First-principles data

[r2SCAN+rVV10] amorphous La2Hf2O7, reaction Hf-O + NH3 → Hf-NH2 + H-O of one molecule with one Hf-O bond, at one 2.02 Å bond picked as typical, with the attacked Hf bonded to 6 O, and the leaving O to 2 Hf and 1 La at angles of 104° and 138° to the bond, before the molecule comes (remark: a learned potential made the glass): net Bader charge of the hafnium atom under attack = 2.62 e, net Bader charge on the departing O = -1.32 e
[r2SCAN] Cu (Fm-3m), Ag-S pair (Ag on Cu's site and S on Cu's site), 108-site supercell, 2.79 Å apart, on lattice sites 2.53 Å apart, sharing no host neighbours: nearest S–Cu separation = 2.35 angstrom, off-centre shift of sulfur relative to its lattice site = 0.27 angstrom
[harmonic transition-state theory on RPBE//rev-vdW-DF2] the reaction Al(N(CH3)2)F* → Al(N(CH3)2)* + F* on Al-terminated D023-ZrAl3(110): 200 °C forward rate constant, log10(k/s⁻¹) = 5.2, 300 °C forward rate constant, log10(k/s⁻¹) = 6.5, 400 °C forward rate constant, log10(k/s⁻¹) = 7.4, log10 of the reverse reaction rate per site in s⁻¹ at unit coverages and 300 °C = 11.2
[LC-ωPBE-D3(BJ)/SMD//B3LYP-D4] Si-Si bond of Si(OH)F-Si on an edge of an H-terminated ten-atom silicon cluster (a (100) surface model), oxidized by peroxyacetic acid in the presence of HF in water, 3 further explicit waters, etchant at 1 mol/L, its parts already together, multistep oxidation (remark: this method missed its lab check; in ωB97M-V/SMD it lies below a neighboring minimum, so is no barrier from that side): relative Gibbs energy of TS1 (Si-O bond forming and H transfer, 25 °C, separated reactants taken as zero) = 42.9 kJ mol⁻¹, relative free energy of the second transition structure (H transfer) at 25 °C, with the sum of the isolated reactants set to zero = 40.9 kJ mol⁻¹
[HSE06 on r2SCAN geometries] amorphous GaZnO_x (Ga/Zn = 2/1), O atom (bonded to 2 Ga and 1 Zn; 3.53 Å from the defect) at interstitial H (charge -1; as a hydroxyl; nearest metals Ga at 2.4 Å, Zn at 2.6 Å, Zn at 2.7 Å, Zn at 3.1 Å and Ga at 3.2 Å) (remark: such values missed their lab check; a learned potential made the glass; metals trap two of the electrons): ¹⁷O quadrupole coupling constant (C_Q) = 6.18 MHz
[PBE0-D3(BJ) on r2SCAN+rVV10 geometries] Zr2Al2O7 in the amorphous state, reaction Zr-O + H2 → Zr-H + H-O of one molecule with one Zr-O bond, at one 2.17 Å bond picked as typical, with the attacked Zr bonded to 7 O, and the leaving O to 1 Al and 2 Zr at angles of 97° and 107° to the bond (remark: a learned potential made the glass): computed electronic gap of the cell at k = 0 before the gas molecule enters = 5.81 eV, computed supercell band gap at Γ with the unreacted molecule nearby = 5.82 eV
[harmonic transition-state theory on r2SCAN+rVV10//rev-vdW-DF2] the reaction MoO2I2* → MoO2I* + I* on Si-terminated Mo5Si3(110) (remark: the same calculation in rev-vdW-DF2 missed its lab check on barriers; close to its periodic image, so may depend on the cell's size; it probably has a faster way to split; no saddle, as the path falls straight to the products): 200 °C forward rate constant, log10(k/s⁻¹) = 10.1, 300 °C forward rate constant, log10(k/s⁻¹) = 10.4, 400 °C forward rate constant, log10(k/s⁻¹) = 10.6, log10 of the reverse reaction rate per site in s⁻¹ at unit coverages and 300 °C = 3.6, base-10 logarithm of the reactive sticking coefficient at 300 °C = 0.0
[r2SCAN+rVV10] FSG dielectric (SiOF) with [F] = 7 at.% (Si36F8O68), one NH3 molecule, at one cell's bottleneck, in a ring of 10 Si and 10 O atoms, centred 2.28 Å from the nearest atom of the undisturbed glass, closest contact H to O 2.07 Å (remark: not checked against measurements; the glass is a bond-switching model): Ea for permeation (highest transition state on the easiest route through the glass vs. the free gas) = 0.09 eV, percolation barrier for diffusion through the glass, measured from the deepest site = 0.72 eV, zero-point vibrational energy correction to the permeation barrier height = 0.09 eV
[r2SCAN+rVV10] GaAs (110) surface, bare before adsorption, with 1.5 × 10¹⁴ H atoms/cm² adsorbed, reaction H(g) → H(surface), 1.35 nm² cell (remark: this method missed its lab check on metals): mean differential reaction energy over the range from zero to this coverage = -2.42 eV
[HSE06] α-alumina, Pt_i defect, charge +1, spin 1/2, about C1 symmetry, nucleus: O with 4 Al at 1.91 to 2.06 Å and 1 Pt at 2.23 Å, 2.23 Å from the atom with the most spin: p-orbital spin population in the atom's PAW sphere = 0.066 electrons
[r2SCAN+rVV10] HfO2 (polar orthorhombic, No. 29) doped with Y and W on 6.25% and 3.12% of the cation sites respectively, stress-free, one quasi-random Hf29Y2WO64 cell: average Bader charge of Y = 2.25 e, average Bader charge of Hf = 2.73 e, average Bader charge of W = 3.14 e, average Bader charge of O = -1.36 e
[RPBE//r2SCAN+rVV10] defective α-AlF3(01-12) surface with one AlF3 added as an ad-unit, ligand transfer F* + Hhfac → hfac* + HF, which hands hfac to the added Al atom (originally bonded to 5 F), 1.92 nm² cell (remark: not checked against measurements; the product has a lower form): reaction energy from the separated reactants to the separated products = 1.65 eV, desorption energy (E_des) of the gas-phase product = -0.12 eV
[r2SCAN] aluminum nitride, Ge_Al–V_N center, net spin 0 μB at charge +2 and 1 μB at charge +1 (remark: such energies were too low in their lab check): vertical PL energy, conduction band electron captured by the defect at q = +2 = 1.53 eV, vertical photoionization energy for electron emission from charge state +1 = 3.44 eV, Eem for hole capture at q = +1 (vertical, if radiative) = 1.46 eV, vertical absorption energy for exciting a valence band electron to the defect at charge +2 = 3.37 eV
[r2SCAN] bixbyite indium oxide (Ia-3), Sn_In–Zn_In center, charge 0, on the In site with 6 O at 2.13 to 2.23 Å and the In site with 6 O at 2.18 Å: average Bader charge of 3 O atoms 3.6 Å from the defect center = -1.29 e, Bader charge of one In atom 3.9 Å from the defect center = 1.94 e, Bader charge of one In atom 4.5 Å from the defect center = 1.93 e
[PBEsol ΔSCF on r2SCAN+rVV10 geometries] hydroxylated wurtzite ZnO(0001) surface with 5.6 OH per nm² in bridge sites, C atom (in C4H10Ga; bonded to 2 H, C and Ga; one of 2 alike) of reacted GaEt3 (split into C4H10Ga (on O) and C2H5 (on Zn)), coverage 0.92 per nm² (remark: its lab check passed, but had no case like this; the slab has an unscreened polarization field; the slab's own field lowers the top's lines by roughly 0.2 eV against the substrate's; other products may be lower): EB(C 1s) (adsorbate-free surface E_vac = 0, calibrated to one experimental line) = 287.00 eV
[r2SCAN] Si substituting for Al at the coincidence interface of IrAl(110) with Ta-terminated WC-type TaN(0001), most stable site, one solute atom per 1.14 nm², matched at 9:16 surface cells, rotated by 5.9°, TaN strained by -0.4% and -4.2% (remark: an idealized interface, with no sites tried inside the TaN): minimum Si-Ir distance from the solute = 2.45 angstrom, minimum Si-Ta distance from the solute = 2.66 angstrom, minimum Si-Al distance from the solute = 2.97 angstrom, atoms-in-molecules (AIM) charge of the Si solute atom = 0.75 e, magnetic moment of the Si solute (Hirshfeld) = 0.00 μB, V_Voronoi of the Si solute = 13.8 Å^3